Computed values

Calculations on cubic AlAs(110) with a hexagonal ZnS(101̄0) overlayer with r²SCAN+rVV10 yield a W_sep of 0.528 J/m², a minimum distance across the interface d_min of 2.34 Å and an interface dipole (ID) of 0.403 eV.
With r²SCAN+rVV10, we obtain for rhombohedral Ba₂PCl(101̄4) with an orthorhombic NiSi(001) overlayer, fit 2 (remark: this method failed a lab check: work of separation) a W_sep of 1.32 J/m².
With r²SCAN+rVV10, we obtain for Cmcm ZrSi2(010) on Fd-3m MgRh2O4(100) (remark: this method failed a lab check: work of separation) a W_sep of 5.29 J/m².
Calculations on cubic YSe(100) with a cubic LaBi(100) overlayer with r²SCAN+rVV10 yield a W_sep of 0.724 J/m², a minimum distance across the interface d_min of 3.21 Å and a contact potential V_c of 1.06 eV.
Calculations on cubic Fe(100) with a cubic HfIr₃(100) overlayer with r²SCAN+rVV10 yield a W_sep of 6.60 J/m², a minimum distance across the interface d_min of 2.55 Å and a contact potential V_c of 1.36 eV.
Calculations on tetragonal Sr₄P₂O(001) with a tetragonal MoO₂(100) overlayer, fit 4 with r²SCAN+rVV10 (remark: this method failed a lab check: work of separation) yield a W_sep of 1.08 J/m².
Calculations on trigonal SrSb₂O₆(101̄2) with a monoclinic BiVO₄(010) overlayer with r²SCAN+rVV10 yield a W_sep of 1.07 J/m², a minimum distance across the interface d_min of 2.07 Å and an interface dipole (ID) of -0.113 eV.
Calculations on tetragonal CdSnP₂(110) with a rhombohedral AlF₃(101̄4) overlayer with r²SCAN+rVV10 yield a W_sep of 0.671 J/m², a minimum distance across the interface d_min of 2.21 Å and an interface dipole (ID) of 2.00 eV.
Calculations on P3121 GeO2(10-10) on I-42m Zr3GeO8(101) with r²SCAN+rVV10 yield a W_sep of 2.74 J/m², a minimum distance across the interface d_min of 1.75 Å and an interface dipole (ID) of 2.58 eV.
Calculations on I4/mmm Hf3Te2(001) on P63/mmc Mg(10-10) with r²SCAN+rVV10 yield a W_sep of 0.540 J/m², a minimum distance across the interface d_min of 2.94 Å and a contact potential V_c of 0.572 eV.
Calculations on cubic HfO₂(111) with a hexagonal Ti₂AlN(0001) overlayer with r²SCAN+rVV10 (remark: this method failed a lab check: work of separation) yield a W_sep of 2.05 J/m².
Calculations on cubic GaAs(110) with an orthorhombic SnS(100) overlayer with r²SCAN+rVV10 yield a W_sep of 0.340 J/m², a minimum distance across the interface d_min of 3.28 Å and an interface dipole (ID) of -0.327 eV.
Calculations on Cu₃Au(111) bonded to PbF₂(111) (fluorite structure) with r²SCAN+rVV10 (remark: this method failed a lab check: a work of adhesion's change between two substrates) yield a W_sep of 0.650 J/m², a work of adhesion W_ad (at most 2γ_metal) of 0.649 J/m² and a Young contact angle θ_Y of 127 °.
Calculations on Sb(0001) on ZrO2(−111) (baddeleyite structure) with r²SCAN+rVV10 (remark: this method failed a lab check: a work of adhesion's change between two substrates) yield a W_sep of 0.430 J/m², a work of adhesion W_ad (at most 2γ_metal) of 0.432 J/m² and a Young contact angle θ_Y of 64.1 °.
With r²SCAN+rVV10, we obtain for cubic GaAs(100) with an orthorhombic CaSnO₃(010) overlayer, fit 2 a W_sep of 1.67 J/m², a minimum distance across the interface d_min of 1.94 Å and an interface dipole (ID) of -0.0111 eV.
Calculations on hexagonal Zr(0001) with a W(110) [Im3̄m] overlayer with r²SCAN+rVV10 yield a W_sep of 4.77 J/m², a minimum distance across the interface d_min of 2.64 Å and a contact potential V_c of 0.401 eV.